Simulation summary

Calculations on elemental sulfur (No. 63) (at 3 gigapascals) with HSEsol yield a calculated min. direct gap of 1.576 eV.
With HSE06 hybrid DFT, we obtain for Cs₄K₂SbP (No. 187) (+1% uniaxial strain parallel to [0001]) a calculated min. direct gap of 0.846 eV, a strain energy of 0.222 meV atom⁻¹ and a σ (uniaxial, tension positive) of 0.160 GPa.
Calculations on Au₂SiO₃ (No. 11) with evGW0@PBEsol yield a calculated min. direct gap of 2.645 eV.
With HSE06 hybrid DFT, we obtain for 27H-SiC (P3m1) (+1% uniaxial strain along [11-20], other dimensions held) a calculated min. direct gap of 4.055 eV, a strain energy of 1.661 meV atom⁻¹ and a σ (uniaxial, tension positive) of 5.128 GPa. Measurements on unstrained SiC (3C, F-43m) find a smallest direct gap of 5.8 eV (X5v-X1c critical point transition, assigned with band calculation, reflectivity).
With GW (G0W0 from PBEsol), we obtain for GaAl₂PAs₂ (No. 44) ((100) biaxial strain, ε = -3%) a calculated min. direct gap of 2.148 eV.
Calculations on Ba₂FeCuO₄ (No. 12) (at 4.5 gigapascals) with HSE06 hybrid DFT yield a calculated min. direct gap of 2.960 eV and a maximum local spin moment of 2.622 Bohr magnetons.
With MN12-SX, we obtain for BaGa2O4 (Pnma) a calculated min. direct gap of 3.932 eV.
With HSE06 hybrid DFT, we obtain for K3SbO4 (P-43n) (-4.5% biaxial strain in the (001) plane, other dimensions held) a calculated min. direct gap of 4.660 eV and an average of the two in-plane principal stresses (tension taken as positive) of -4.680 GPa.